Calculated properties

r²SCAN gives the (331) surface of Zr4Os2N [Fd-3m] a surface formation energy of 2.32 J m⁻². r²SCAN predicts that the (001) surface of RbY(SeO3)2 [Pnma] has a surface formation energy of 0.37 J m⁻². r²SCAN predicts that the (10-2) surface of RbGaI3 [P21/c] has a surface formation energy of 0.07 J m⁻². r2SCAN+rVV10 predicts that ZnHf4N2 (001) [Cmcm, No. 63] has a surface formation energy of 2.56 J m⁻². r²SCAN gives Ta2Sr5O10 (001) [Cmc21, No. 36] (remark: may be polar) a surface formation energy of 1.45 J m⁻². r²SCAN predicts that A15 IrV3 (321) [Pm-3n, No. 223] has a surface formation energy of 3.38 J m⁻². r²SCAN predicts that B2 CdDy (111) has a surface formation energy of 1.20 J m⁻². GGA-PBEsol gives Ru3Si7 (321) [Im-3m, No. 229] a surface formation energy of 1.72 J m⁻².